Calculated properties

amorphous Al2O3 with 7.2 OH per nm², reaction O-H* + Hf(MeCp)2Me(OMe) → O-Hf(MeCp)2(OMe)* + CH4 (Hf(MeCp)2Me(OMe) = methoxo(methyl)bis(methylcyclopentadienyl)hafnium), 2.22 nm² cell, gas at 10 Pa
functional: transition-state theory on r²SCAN+rVV10
remark: this method missed its lab check on sticking probabilities; one patch of a glass that a learned potential made; the slab has a lower form
log10(k_rev/s⁻¹) at 250 °C: -9.0
base-10 logarithm of the reactive sticking coefficient, 250 °C: -2.3

the aqueous half-reaction [MoOF2(OH)3]²⁻ + H⁺ + e⁻ ⇌ [MoF2(OH)4]²⁻
functional: PBE0-D3(BJ)/SMD//B3LYP-D4 with no outer waters
remark: the same calculation in ωB97M-V/SMD missed its lab check; the method's mean absolute error on like measurements is 0.38 V
standard potential E° vs. SHE: -0.38 V

the reaction CH3NH2* → CH3* + NH2* on Si-terminated PtSi(011) (axes b < a < c)
functional: harmonic transition-state theory on r²SCAN+rVV10//rev-vdW-DF2
remark: the same calculation in rev-vdW-DF2 missed its lab check on barriers
log10(k_1/s⁻¹), forward step, T = 200 °C: -4.7
log10(k_1/s⁻¹), forward step, T = 300 °C: -1.5
log10(k_1/s⁻¹), forward step, T = 400 °C: 0.7
300 °C reverse rate constant per site at unit coverages, log10(k/s⁻¹): -16.6
log10 of the reaction probability per gas-surface collision at 300 °C: -3.6

P substituting for Sc at the coincidence interface of Al3Sc(111) with N-terminated WC-type TaN(0001), one solute atom per 0.87 nm², matched at 1:4 surface cells, rotated by 0°, TaN strained by -1.6% and -1.6%
functional: PBEsol
remark: the same calculation in r2SCAN missed its lab check; an idealized interface, with no sites tried inside the TaN; the conductor would break within itself first; the fracture surfaces are metastable
change in ideal work of separation per segregant atom, Rice-Wang thermodynamic model, segregant on the Al3Sc fracture surface (negative if embrittling): -0.33 eV

bare W(110), butyl(dimethylamino)dimethylsilane adsorbed, 1.13 nm² cell, gas at 10 Pa
functional: transition-state theory on rev-vdW-DF2//r²SCAN+rVV10
remark: this method missed its lab check on desorption; crowded by its periodic images
log10(equilibrium coverage) of the molecularly adsorbed species at 250 °C, as a fraction of sites and with reactions neglected: -2.7

hexagonal Ga5 Lu3 Ni1 [No. 189], r2SCAN-relaxed structure
functional: PBEsol
v_F (Fermi-surface average): 5.19 ×10⁵ m/s

reaction Mo(CH2CHCH2)Cp(CO)2* + H* → MoCp(CO)2* + CH3CHCH2* on Mo(321)
functional: harmonic transition-state theory on RPBE//rev-vdW-DF2
remark: the saddle is only one stage's, and another may be higher; a lower path, on which other bonds change too, may exist; the barrier may be far too high, as the path may not begin at the reactant's lowest pose; DFT didn't follow the whole path
log10 of the site-normalized forward rate constant in s⁻¹ at unit coverages, 200 °C: -2.5
log10 of the site-normalized forward rate constant in s⁻¹ at unit coverages, 300 °C: 0.3
log10 of the site-normalized forward rate constant in s⁻¹ at unit coverages, 400 °C: 2.3
300 °C reverse rate constant per site at unit coverages, log10(k/s⁻¹): -7.0

monoclinic Ga1 In1 O4 Zn1 [No. 10], (W_In–H_i) defect complex, cation-ordered model, 6-fold O-coordinated In site, mean neighbour distance 2.19 Å, spin moment 1 μB at charge +3 and 2 μB at charge +2
functional: HISS
remark: the pair isn't bound at some charges; from an extrapolated curve; such barriers missed their lab check, and real ones can be far lower
ΔE_b for electron capture, q = +3 (classical, from potential energy curves along the configuration coordinate): 0.01 eV
classical hole capture barrier at charge +2 from the configuration coordinate diagram: 0.87 eV

γ-InSe [R3m], interstitial H
functional: r²SCAN+rVV10 with HSE06 band edges
remark: a lower state may be missing
transition level (+1/-1) above E_v: 0.74 eV
transition level (+1/-1) below E_c: 0.42 eV

freestanding (001)-oriented tetragonal Hf0.5Zr0.5O2 (P42/nmc) thin film with a thickness of 6 cation layers, Miller indices referred to a 3.6 × 3.6 × 5.2 Å cell, alternating Hf and Zr planes, under -3% biaxial strain, clean surfaces
functional: one-shot HSE06 on r²SCAN+rVV10 orbitals and geometries
remark: this method missed its lab check; the k-mesh can miss a band edge
ionization energy from the bulk VBM averaged over both surfaces: 8.91 eV

oxygen vacancy (V_O) close to the interface between amorphous HfO2 and amorphous In2O3, 0.5 Å deep in the a-In2O3 layer measured from interface 2, bonded to 1 Hf and 2 In
functional: HSE06
remark: one site in one model; shallow levels aren't counted; a nearby site is lower; a lower state of another sort isn't counted; a lower structure may be missing
equilibrium charge state over the entire bandgap of amorphous In2O3: 2 e

h-BN-like Al0.75Sc0.25N with 16.7% Y substitution on the cation sublattice, layers constrained to be planar, epitaxial constraint: wurtzite-phase (0001), biaxial strain +3%, single quasirandom configuration, Al28Sc12Y8N48
functional: r²SCAN+rVV10
average Bader charge of Al: 2.50 e
average Bader charge of Y: 1.95 e
average Bader charge of Sc: 1.88 e
average Bader charge of N: -2.25 e

amorphous-phase Ga2O3, Ga atom (bonded to 4 O; to 5 O without the defect; 2.44 Å from the defect) at an O vacancy (charge +2; the missing O was bonded to 4 Ga; nearest metals Ga at 1.9 Å, Ga at 2.1 Å, Ga at 2.4 Å, Ga at 2.6 Å and Ga at 3.1 Å)
functional: r2SCAN
remark: not checked against measurements; a learned potential made the glass; without the cell's charged background, about 0.2 eV higher per unit of positive charge; with the core hole its sign may differ
initial-state chemical shift of the Ga 1s binding energy from its mean in the defect-free film: 0.25 eV
initial-state gallium 1s core-electron binding energy minus that of the same atom without the defect: 0.34 eV

cubic Al1 Co1 [No. 221], isolated 0.8 nm thick (110) slab, slab of 4 atomic layers, ordered H adlayer (8.9 atoms/nm²) on the top surface, 300 K, transport along [1-10]
functional: r²SCAN on rescaled PBEsol geometries
remark: not checked against measurements
G_ball/W: 5.39 G₀/nm
G_ballistic/A: 0.523 ×10¹⁵ S/m²
(G_bal/A)/(G_bal/A)_bulk: 1.38
conductivity normalised by its bulk value at the same constant τ: 1.02
fraction of the adsorbate-free film's ballistic conductance along the same lattice direction: 0.883

diamond cubic Si [Fd-3m], interstitial N, neutral, 1 unpaired electron
functional: PBEsol (partly with r²SCAN force constants) + T-matrix and Boltzmann transport
remark: the same calculation in r2SCAN missed its lab check; leaves out scattering by the defect's spin or reorientation; from a small supercell, whose images affect the defect strongly
k_L (300 K, defect conc. 1e17 cm⁻³): 131 W/mK
k_L (300 K, defect conc. 1e18 cm⁻³): 129 W/mK
κ_ph (T = 300 K, n_def = 1 × 10¹⁹ cm⁻³): 115 W/mK
lattice contribution to the thermal conductivity at room temperature with 1 × 10²⁰ defects per cm³: 74.6 W/mK
lattice thermal conductivity (LTC) with 1 × 10^21 defects/cm^3 at room temperature: 34.2 W/mK

gas-phase reaction GaCl2Br → GaCl2 + Br
functional: CCSD(T)//PBE0-D3(BJ)
remark: not checked against measurements
BDE at 298 K: 350.2 kJ mol⁻¹